With r²SCAN, we obtain for Ti-doped Σ7 (321)[-111] symmetric tilt grain boundary in bcc Mo (on a Mo site at a distance of 2.0 Å from the grain boundary plane, 1 solute atom per 0.93 nm² of boundary) (remark: this method missed its lab check) a solute segregation energy, referenced to a substitutional site in bulk Mo (negative values favour segregation) of 0.18 eV.
With GGA-PBEsol, we obtain for W at the Mo(110)/TiN(001) coincidence interface (one impurity atom per 0.84 nm², near-coincidence match of 12:10 surface cells, in-plane rotation 26.2°, misfit accommodated by straining TiN -1.9% and -4.1%) (remark: not checked against measurements; an idealized interface, with no sites tried inside the TiN) a lowest segregation energy, referenced to a substitutional site in bulk Mo (negative values favour segregation) of 0.02 eV.
Calculations on Co at the Mo(110)/β-Si3N4(0001) coincidence interface (substituting on the most open Mo site, one solute atom per 1.05 nm², matched at 15:2 surface cells, rotated by 19.5°, Si3N4 strained by 3.6% and 1.5%) with r²SCAN (remark: not checked against measurements; an idealized interface, with no sites tried inside the Si3N4) yield a solute segregation energy, referenced to a substitutional site in bulk Mo (negative values favour segregation) of -0.41 eV.